| Formula | Symmetry | Method | Result |
|---|---|---|---|
| CH6Cl5Hg2N3 | C2221 | r²SCAN+rVV10 | E_above_hull 26 meV per atom; cohesive energy of the solid 3.22 eV atom⁻¹; theoretical density 3.96 g/cc; ΔEf with SOC -0.617 eV atom⁻¹ |
| LiAgTe | F-43m | r²SCAN | occupation n_4d per Ag atom 9.9; occupied Ag 4d band centre relative to the VBM -4.86 eV; occupation n_5s per Te atom 1.8; occupied Te 5s band centre relative to the VBM -11.53 eV; occupation n_5p per Te atom 4.9; occupied Te 5p band centre relative to the VBM -2.92 eV |
| Rb2Au2ThSe4 | C2/m | r²SCAN+rVV10 | rubidium electric field gradient (Vzz) -1.97 ×10²¹ V/m²; asymmetry parameter of the electric field gradient at Rb 0.07; modulus of the rubidium nuclear quadrupole coupling e²Qq/h 6.36 MHz; maximum rubidium nuclear quadrupole resonance (NQR) frequency 3.18 MHz; thorium electric field gradient (Vzz) 16.1 ×10²¹ V/m²; asymmetry parameter of the electric field gradient at Th 0.57 |
| MoOBr3 | P21/c | r²SCAN+U+rVV10 | average electron effective mass 4.30 mₑ |